Computed values

crystal	symmetry	system	method	remark	result
bixbyite yttrium(III) oxide	-	Al-for-Y substitution paired with an O self-interstitial, charge +1, spin 1/2, on the Y site with 6 O at a mean 2.28 Å, about C1 symmetry, nucleus: Y with 7 O at 2.23 to 2.51 Å, 2.25 Å from the atom with the most spin	PBEsol on HSE06 geometries	this charge is never the stable one; the isotropic part lacks core polarization	⁸⁹Y isotropic hyperfine coupling constant 4.07 MHz; axial component b of the ⁸⁹Y hyperfine tensor (where A∥ = a + 2b) 0.20 MHz
*CH2CH + *O → *C2H2 + *OH on Ir(100)	-	-	rev-vdW-DF2	-	d(C–H) at the transition state for the bond being cleaved 1.31 Å; length of the forming H-O bond in the transition state 1.32 Å; magnitude of the imaginary frequency at the transition state in the rigid-slab approximation 1185 cm⁻¹; total net Bader charge of the adsorbed species in the TS geometry -0.75 e; ZPE(TS) − ZPE(reactant state) -0.04 eV
vacuum-separated ZrO2 (100) slab containing 6 cation planes and constructed from the antipolar orthorhombic structure (space group Pbca)	-	Miller indices referred to a 10.1 × 5.3 × 5.1 Å cell, under -1.5% biaxial strain, clean surfaces	r²SCAN+rVV10	not checked against measurements; it may have no barrier to the lower form; only metastable	surface energy per unit area (mean of both faces, relative to the equally strained crystal) 2.20 J m-2; energy relative to the unstrained bulk monoclinic (P21/c) phase 634.7 meV per cation; ΔE above the lowest-energy configuration found for the same film 112 meV per cation; abs(E_vac(top face) − E_vac(bottom face)) 0.00 eV
gas-phase reaction Hf(CH3)2Cp2 + Si(OH)3(Si(OH)3) → Hf(Si(OH)3)(CH3)2Cp + Si(OH)3(cyclo[CHCHCHCHCH])	-	second reactant: a molecular model of an oxygen vacancy, which is an Si-Si bond; surface modeled: silica	transition-state theory with Eckart tunneling on r²SCAN-D4//ωB97X-D3(BJ)	not checked against measurements; another of the model's groups binds in the highest saddle, which may lie too low; part of the path wasn't followed, so the barrier may be higher; a far lower saddle may exist	common logarithm of the high-pressure limiting rate coefficient in cm³ molecule⁻¹ s⁻¹ at 100 °C -34.5; common logarithm of the high-pressure limiting rate coefficient in cm³ molecule⁻¹ s⁻¹ at 200 °C -30.9; common logarithm of the high-pressure limiting rate coefficient in cm³ molecule⁻¹ s⁻¹ at 300 °C -28.6; common logarithm of the high-pressure limiting rate coefficient in cm³ molecule⁻¹ s⁻¹ at 400 °C -27.0
HfO2 on Si(001) with an interfacial SiO2 layer	-	Si atom (bonded to 1 H at 1.50 Å, 2 O at 1.63 to 1.65 Å and 1 Si at 2.41 Å; bonded to the added H; 0.4 Å into the amorphous SiO2 from the Si/SiO2 interface at the channel's upper face) at interstitial H (charge -1; 1.4 Å into the amorphous SiO2 from the Si/SiO2 interface at the channel's upper face) in a stack	hybrid DFT (HSE06)	one small model of the interface	net charge on Si from ground-state IAO population analysis 1.13 e
anatase titanium(IV) oxide	-	Cr-for-Ti substitution, charge +2, spin 1, about Cs symmetry, nucleus: O with 1 Cr at 2.01 Å and 2 Ti at 2.13 to 2.24 Å, 2.01 Å from the atom with the most spin	PBEsol on HSE06 geometries	a lower, rearranged state exists; the ground state is unsure; not a gapped ground state in this method	isotropic part of the ¹⁷O hyperfine tensor -13.5 MHz; anisotropic part b of the ¹⁷O hyperfine interaction (A∥ = a_iso + 2b) -49.7 MHz; electric quadrupole interaction constant eQV_zz/h of O-17 -9.20 MHz; site spin magnetisation (Voronoi-cell integration) 0.675 electrons
(110) superlattice composed of the perovskites SrTiO3 and SrHfO3	-	3/1 periodicity in cation planes, mechanically free, P21 space group, pseudocubic axes chosen so that a ≤ b	DFT-PBEsol	not checked against measurements; omits the quantum motion that keeps real SrTiO3 non-polar	average polar shift of Ti in the a direction 0.000 Å; average polar displacement of Ti along b 0.000 Å; mean polar off-centring of titanium along the c axis 0.135 Å
antipolar orthorhombic (Pbca) Hf0.5Zr0.5O2 with S on 1.56% of the anion sites	-	fully relaxed, single Hf16Zr16O63S SQS	r²SCAN+rVV10	-	effective coordination number (ECN) of Hf 6.8; average length of bonds to Hf 2.138 Å; effective coordination number (ECN) of Zr 6.8; average length of bonds to Zr 2.154 Å; effective coordination number (ECN) of O 3.4; average length of bonds to O 2.143 Å
a-GaZnO (Ga:Zn = 5:1)	-	hydroxyl's O at interstitial H (charge +1)	r²SCAN with half a core hole	such values missed their lab check; a learned potential made the glass; some sites include a lasting rearrangement of the glass	photon energy at which the O K-edge absorption cross-section rises to 0.25 Mb (mean of 33 sites, 1 eV broadening, calibrated on the experimental ZnO peak) 534.34 eV; minimum O K-edge absorption onset over 33 sites (cross-section threshold 0.25 Mb, 1 eV broadening, calibrated to the measured ZnO peak) 533.44 eV; highest site-resolved O K-edge NEXAFS onset (33 sites, threshold of 0.25 Mb, spectra broadened by 1 eV and calibrated to the experimental peak of ZnO) 535.28 eV; O K-edge onset std. dev. (1σ, 33 sites) 0.42 eV; O K-edge onset for O bonded to 2 Ga (σ = 0.25 Mb, 1 eV broadening, calibrated to expt. ZnO peak, avg. of 24 sites) 534.44 eV; mean E_onset at the O K edge (3 sites bonded to 2 Ga + 1 Zn, threshold 0.25 Mb, broadening 1 eV, calibrated to expt. ZnO peak) 533.98 eV
cobalt monoaluminide (CoAl)	Pm-3m	randomly distributed O interstitials, concentration of 6.1 per 100 lattice sites, magnetic moments initialized parallel	DFT-PBEsol	the interstitials may not be on their most stable site; not fully relaxed	average magnitude of the atomic magnetic moments 0.01 μ_B; largest absolute magnetic moment on any atom 0.40 μ_B
OsSi	Pm-3m	free-standing 0.42 nm thick (111) film, 5 atomic layers, both faces Si-terminated, 300 K, current along [10-1]	PBEsol on rescaled r²SCAN geometries	not checked against measurements	width-normalized ballistic conductance at ΔE_F = -0.2 eV 3.25 G₀/nm; width-normalized ballistic conductance at ΔE_F = -0.1 eV 3.64 G₀/nm; width-normalized ballistic conductance at ΔE_F = +0.1 eV 3.90 G₀/nm; width-normalized ballistic conductance at ΔE_F = +0.2 eV 3.41 G₀/nm
zinc telluride (ZnTe)	F-43m	interstitial Na at the full screw dislocation core, b = 1/2⟨110⟩, line direction ⟨110⟩, lowest-energy core structure found, one defect per 17.3 Å of line	HSE06 on r²SCAN geometries	not checked against measurements	ground-state charge of the core-segregated defect with E_F at the middle of the band gap 1 e; stable q (bulk site, E_F − E_V = E_g/2) 1 e; core-site defect level (+3/+2) above bulk E_v 0.32 eV; core-site defect level (+2/+1) above bulk E_v 0.46 eV; core-site defect level (+1/-1) above bulk E_v 1.46 eV
a-InZnO (In:Zn = 2:1)	-	In atom (bonded to 6 O; 3.50 Å from the defect) at an O vacancy (charge +2; the missing O was bonded to 3 In; nearest metals In at 2.4 Å, In at 2.5 Å, Zn at 2.8 Å, In at 3.2 Å and In at 3.4 Å)	LAK on r²SCAN geometries	such values missed their lab check, which had only other elements; a learned potential made the glass	¹¹⁵In quadrupolar coupling constant C_Q -280 MHz
RhAl	Pm-3m	Si migration by the vacancy mechanism, starting from Si on Rh's site and a vacancy of Rh, whose lowest pair has Si moved to Al's site, rich limits set by the pure elements or spontaneous vacancies, ignoring other compounds	RPBE on r²SCAN geometries	the same calculation in r2SCAN missed its lab check; an upper bound; diffusion in real samples may be far faster	Q with thermal equilibrium vacancies (Rh-rich limit) 4.11 eV; Q with thermal equilibrium vacancies (Al-rich limit) 2.52 eV
borosilicate glass with a 4:15 molar ratio of boron to silicon (model composition Si30B8O72)	-	reaction Si-O + HCl → Si-Cl + H-O of one molecule with one Si-O bond, one 1.62 Å bond chosen for a low-energy saddle point, first coordination shell 4 O around the attacked Si and 1 B + 1 Si around the leaving O, whose bond angle is 136°	r²SCAN+rVV10	barely checked against measurements; the glass is a bond-switching model; probably about 0.2 eV too low, to judge by coupled cluster on molecules	transition-state energy relative to the gas-phase molecule and pristine glass 0.75 eV; ΔE‡ relative to the molecule's lowest minimum beside the bond 1.09 eV
bare AlN(10-10)	-	surface N atom (bonded to 3 Al, and to Si of the adsorbate; 0.2 Å above the adsorbate-free surface's top heavy atom) beside reacted SiMe3(NHSiMe3) (split into C5H16NSi2 (on Al and N) and CH3 (on Al)), coverage 0.59 per nm²	HSE06 ΔSCF on r²SCAN+rVV10 geometries	its lab check passed, but had no case like this; other products may be lower	N 1s binding energy (referenced to the vacuum level of the adsorbate-free surface, calibrated to one measured line) 402.03 eV; N 1s BE shift from the substrate signal 0.90 eV